DFT results

crystal & symmetry & method & result \\
\hline
Y5CS5 & C2/m & r2SCAN & unscreened plasma energy of free electrons 2.97 eV; least unscreened plasma energy over polarisations 2.65 eV; lowest plasmon 1.26 eV; width of clear window above plasmon 0.55 eV; sunlight absorbed by an opaque piece 72 %; daylight through a 10 nm film 67 % \\
InZn₂Ba₂ & Immm & r2SCAN & unscreened plasma energy of free electrons 3.48 eV; least unscreened plasma energy over polarisations 1.91 eV; lowest plasmon 9.40 eV; plasmonic quality −ε1/ε2 at 633 nm 0.41; sunlight absorbed by an opaque piece 44 %; daylight through a 10 nm film 39 % \\
Mo₄NbHf & F4̄3m & r2SCAN & unscreened plasma energy of free electrons 4.70 eV; lowest plasmon 20.68 eV; sunlight absorbed by an opaque piece 37 %; daylight through a 10 nm film 10 %; mean interband ε2 from 800 to 2500 nm 35 \\
TaW & Cm & r2SCAN & unscreened plasma energy of free electrons 6.57 eV; least unscreened plasma energy over polarisations 5.48 eV; sunlight absorbed by an opaque piece 37 %; daylight through a 10 nm film 21 %; mean interband ε2 from 800 to 2500 nm 30 \\
Au₄Nb & I4/mmm & r2SCAN & unscreened plasma energy of free electrons 6.19 eV; least unscreened plasma energy over polarisations 5.05 eV; lowest plasmon 11.15 eV; plasmonic quality −ε1/ε2 at 633 nm 0.65; sunlight absorbed by an opaque piece 33 %; daylight through a 10 nm film 31 % \\
YRu6As4 & P-6m2 & r2SCAN & unscreened plasma energy of free electrons 2.89 eV; least unscreened plasma energy over polarisations 2.25 eV; lowest plasmon 21.99 eV; sunlight absorbed by an opaque piece 45 %; daylight through a 10 nm film 20 %; width of hyperbolic range 0.00 eV \\
IrZnGa2 & Cmcm & r2SCAN & unscreened plasma energy of free electrons 4.84 eV; least unscreened plasma energy over polarisations 3.09 eV; lowest plasmon 16.62 eV; sunlight absorbed by an opaque piece 47 %; daylight through a 10 nm film 28 %; width of hyperbolic range 0.00 eV \\
Sr2CuRuO6 & I4/m & r²SCAN+U & unscreened plasma energy of free electrons 1.48 eV; least unscreened plasma energy over polarisations 1.30 eV; sunlight absorbed by an opaque piece 73 %; daylight through a 10 nm film 52 %; width of hyperbolic range 0.00 eV; mean interband ε2 from 800 to 2500 nm 2.5 \\
Au₃Y₂La₃ & Immm & r2SCAN & unscreened plasma energy of free electrons 3.45 eV; least unscreened plasma energy over polarisations 2.37 eV; lowest plasmon 11.20 eV; plasmonic quality −ε1/ε2 at 633 nm 0.18; sunlight absorbed by an opaque piece 39 %; daylight through a 10 nm film 26 % \\
LaCrGe3 & P63/mmc & r2SCAN & unscreened plasma energy of free electrons 2.14 eV; least unscreened plasma energy over polarisations 1.40 eV; lowest plasmon 15.39 eV; sunlight absorbed by an opaque piece 46 %; daylight through a 10 nm film 16 %; width of hyperbolic range 0.00 eV \\
YTi3Bi4 & Fmmm & r2SCAN & unscreened plasma energy of free electrons 2.42 eV; least unscreened plasma energy over polarisations 1.25 eV; lowest plasmon 16.24 eV; sunlight absorbed by an opaque piece 45 %; daylight through a 10 nm film 23 %; width of hyperbolic range 0.00 eV \\
AgGeS2 & Pmn21 & r2SCAN & unscreened plasma energy of free electrons 3.31 eV; least unscreened plasma energy over polarisations 0.39 eV; lowest plasmon 17.19 eV; sunlight absorbed by an opaque piece 65 %; daylight through a 10 nm film 70 %; width of hyperbolic range 0.69 eV \\
SrLaTe2 & R-3m & r²SCAN+rVV10 & unscreened plasma energy of free electrons 3.56 eV; least unscreened plasma energy over polarisations 3.13 eV; lowest plasmon 10.20 eV; sunlight absorbed by an opaque piece 68 %; daylight through a 10 nm film 83 %; width of hyperbolic range 0.00 eV \\
Y4GeTeS2 & P2/m & r2SCAN & unscreened plasma energy of free electrons 3.66 eV; least unscreened plasma energy over polarisations 3.03 eV; lowest plasmon 16.89 eV; sunlight absorbed by an opaque piece 59 %; daylight through a 10 nm film 50 %; width of hyperbolic range 0.00 eV \\
Ta2Ru3Ga & Cmmm & r2SCAN & unscreened plasma energy of free electrons 3.65 eV; least unscreened plasma energy over polarisations 1.68 eV; lowest plasmon 22.62 eV; sunlight absorbed by an opaque piece 47 %; daylight through a 10 nm film 17 %; width of hyperbolic range 0.00 eV \\
Al₂PtLaSi & I4mm & r2SCAN & unscreened plasma energy of free electrons 3.91 eV; least unscreened plasma energy over polarisations 3.83 eV; lowest plasmon 14.69 eV; sunlight absorbed by an opaque piece 44 %; daylight through a 10 nm film 21 %; width of hyperbolic range 0.00 eV \\
GaCu₆Pd & P6̄m2 & r2SCAN & unscreened plasma energy of free electrons 6.13 eV; least unscreened plasma energy over polarisations 5.83 eV; lowest plasmon 11.21 eV; plasmonic quality −ε1/ε2 at 633 nm 0.89; sunlight absorbed by an opaque piece 27 %; daylight through a 10 nm film 25 % \\
Mg4Bi & I4/m & r2SCAN & unscreened plasma energy of free electrons 6.14 eV; lowest plasmon 11.73 eV; plasmonic quality −ε1/ε2 at 633 nm 0.89; sunlight absorbed by an opaque piece 23 %; daylight through a 10 nm film 16 %; width of hyperbolic range 0.00 eV \\
Mg₆YCa₅ & Immm & r2SCAN & unscreened plasma energy of free electrons 4.28 eV; least unscreened plasma energy over polarisations 4.01 eV; lowest plasmon 10.02 eV; plasmonic quality −ε1/ε2 at 633 nm 0.59; sunlight absorbed by an opaque piece 34 %; daylight through a 10 nm film 42 % \\
Y₃Te₂S & C2/m & r²SCAN+rVV10 & unscreened plasma energy of free electrons 2.74 eV; least unscreened plasma energy over polarisations 1.58 eV; lowest plasmon 16.44 eV; plasmonic quality −ε1/ε2 at 633 nm 0.38; sunlight absorbed by an opaque piece 51 %; daylight through a 10 nm film 55 % \\
ScCuAgGa & F-43m & r2SCAN & unscreened plasma energy of free electrons 4.94 eV; lowest plasmon 13.37 eV; sunlight absorbed by an opaque piece 46 %; daylight through a 10 nm film 25 %; mean interband ε2 from 800 to 2500 nm 17 \\
Sc2Ni2Pd & P4/mbm & r2SCAN & unscreened plasma energy of free electrons 4.07 eV; least unscreened plasma energy over polarisations 3.99 eV; lowest plasmon 11.18 eV; plasmonic quality −ε1/ε2 at 633 nm 0.35; sunlight absorbed by an opaque piece 38 %; daylight through a 10 nm film 25 % \\
AgZn4Ga5 & C2/m & r2SCAN & unscreened plasma energy of free electrons 7.97 eV; least unscreened plasma energy over polarisations 6.83 eV; lowest plasmon 12.80 eV; plasmonic quality −ε1/ε2 at 633 nm 1.5; sunlight absorbed by an opaque piece 14 %; daylight through a 10 nm film 12 % \\
Au₄Ag₃Ge & I4/mmm & r2SCAN & unscreened plasma energy of free electrons 6.22 eV; least unscreened plasma energy over polarisations 5.47 eV; plasmonic quality −ε1/ε2 at 633 nm 0.90; sunlight absorbed by an opaque piece 26 %; daylight through a 10 nm film 26 %; width of hyperbolic range 0.00 eV \\
IrCoMg & Imma & r2SCAN & unscreened plasma energy of free electrons 4.81 eV; least unscreened plasma energy over polarisations 4.02 eV; lowest plasmon 13.00 eV; plasmonic quality −ε1/ε2 at 633 nm 0.18; sunlight absorbed by an opaque piece 37 %; daylight through a 10 nm film 18 % \\
InNb & P2₁/m & r2SCAN & unscreened plasma energy of free electrons 3.33 eV; least unscreened plasma energy over polarisations 2.61 eV; lowest plasmon 14.87 eV; sunlight absorbed by an opaque piece 45 %; daylight through a 10 nm film 19 %; width of hyperbolic range 0.00 eV \\
SnCrV₆ & Pm3̄ & r2SCAN & unscreened plasma energy of free electrons 2.64 eV; lowest plasmon 20.07 eV; plasmonic quality −ε1/ε2 at 633 nm 0.14; sunlight absorbed by an opaque piece 36 %; daylight through a 10 nm film 15 %; mean interband ε2 from 800 to 2500 nm 62 \\
AlGa₂Ti₅ & I4/mmm & r2SCAN & unscreened plasma energy of free electrons 3.16 eV; least unscreened plasma energy over polarisations 2.30 eV; lowest plasmon 16.33 eV; plasmonic quality −ε1/ε2 at 633 nm 0.03; sunlight absorbed by an opaque piece 42 %; daylight through a 10 nm film 25 % \\
Sc6RhTe2 & P-62m & r2SCAN & unscreened plasma energy of free electrons 2.00 eV; least unscreened plasma energy over polarisations 1.48 eV; lowest plasmon 15.18 eV; plasmonic quality −ε1/ε2 at 633 nm 0.18; sunlight absorbed by an opaque piece 48 %; daylight through a 10 nm film 39 % \\
Nb10Ge6P & P-31m & r2SCAN & unscreened plasma energy of free electrons 2.67 eV; lowest plasmon 20.18 eV; plasmonic quality −ε1/ε2 at 633 nm 0.11; sunlight absorbed by an opaque piece 41 %; daylight through a 10 nm film 25 %; width of hyperbolic range 0.00 eV \\
ZnTi₄PN₂ & P6̄m2 & r2SCAN & unscreened plasma energy of free electrons 3.05 eV; least unscreened plasma energy over polarisations 2.29 eV; lowest plasmon 16.21 eV; sunlight absorbed by an opaque piece 43 %; daylight through a 10 nm film 23 %; width of hyperbolic range 0.00 eV \\
NiRh4Pd & P4/mmm & r2SCAN & unscreened plasma energy of free electrons 6.52 eV; least unscreened plasma energy over polarisations 5.72 eV; lowest plasmon 8.58 eV; plasmonic quality −ε1/ε2 at 633 nm 0.97; sunlight absorbed by an opaque piece 20 %; daylight through a 10 nm film 13 % \\